Simulation summary

Formula	Case	Method	Remark	ΔE of ligand uptake [eV]
(111) facet of SrF2	reaction SrI* + F* + HI(g) → SrI2* + HF(g) at a top Sr atom (originally bonded to 7 F), cell area 1.29 nm²	ωB97M-V//r²SCAN+rVV10	not checked against measurements; a state may be metastable	-0.09